{"compound": "ordered W0.5Mo0.5O3", "space_group": "Pm", "method": "r2SCAN+D4", "lowest optical vibration [cm⁻¹]": 85, "highest vibration at Γ, with the longitudinal shift [cm⁻¹]": 1071, "total width of the hyperbolic ranges [cm⁻¹]": 713}
{"compound": "HgNb2O6 (mercury niobium oxide)", "space_group": "C2/m", "method": "r2SCAN+D4", "lowest optical vibration [cm⁻¹]": 66, "highest vibration at Γ, with the longitudinal shift [cm⁻¹]": 915, "total width of the hyperbolic ranges [cm⁻¹]": 634, "lowest polar vibration [cm⁻¹]": 66}
{"compound": "AgCl4OTa", "space_group": "C2/m", "method": "r2SCAN+rVV10", "lowest optical vibration [cm⁻¹]": -31, "highest vibration at Γ, with the longitudinal shift [cm⁻¹]": 747}
{"compound": "TaNbO5 (tantalum niobium oxide)", "space_group": "Cc", "method": "r2SCAN+D4", "lowest optical vibration [cm⁻¹]": 95, "highest vibration at Γ, with the longitudinal shift [cm⁻¹]": 983, "total width of the hyperbolic ranges [cm⁻¹]": 723, "lowest polar vibration [cm⁻¹]": 101}
{"compound": "Na3YBr6 (sodium yttrium bromide)", "space_group": "P21/c", "method": "r2SCAN+rVV10", "lowest optical vibration [cm⁻¹]": 20, "highest vibration at Γ, with the longitudinal shift [cm⁻¹]": 241, "frequency of Na in step with its own copies [cm⁻¹]": 136}
{"compound": "ClScTe", "space_group": "Pmmn", "method": "r2SCAN+D4", "lowest optical vibration [cm⁻¹]": 57, "highest vibration at Γ, with the longitudinal shift [cm⁻¹]": 311, "total width of the hyperbolic ranges [cm⁻¹]": 147, "lowest polar vibration [cm⁻¹]": 104}
{"compound": "ScTaS4 (scandium tantalum sulfide)", "space_group": "P2", "method": "r2SCAN+rVV10", "lowest optical vibration [cm⁻¹]": 90, "highest vibration at Γ, with the longitudinal shift [cm⁻¹]": 386}
{"compound": "Ca2PbSnSe4 (calcium lead tin selenide)", "space_group": "Cmmm", "method": "r2SCAN+rVV10", "lowest optical vibration [cm⁻¹]": 48, "highest vibration at Γ, with the longitudinal shift [cm⁻¹]": 215}
{"compound": "V2O5", "space_group": "C2/m", "method": "r2SCAN+rVV10", "lowest optical vibration [cm⁻¹]": 156, "highest vibration at Γ, with the longitudinal shift [cm⁻¹]": 1103}
{"compound": "KAuSe2", "space_group": "P4/mbm", "method": "r2SCAN+rVV10", "lowest optical vibration [cm⁻¹]": 24, "highest vibration at Γ, with the longitudinal shift [cm⁻¹]": 243, "frequency of K in step with its own copies [cm⁻¹]": 106}
{"compound": "BaCaClN", "space_group": "R3m", "method": "r2SCAN+rVV10", "lowest optical vibration [cm⁻¹]": 93, "highest vibration at Γ, with the longitudinal shift [cm⁻¹]": 482, "total width of the hyperbolic ranges [cm⁻¹]": 267}
{"compound": "Rb2PdAs2 (rubidium palladium arsenide)", "space_group": "Cmcm", "method": "r2SCAN+rVV10", "lowest optical vibration [cm⁻¹]": 47, "highest vibration at Γ, with the longitudinal shift [cm⁻¹]": 289}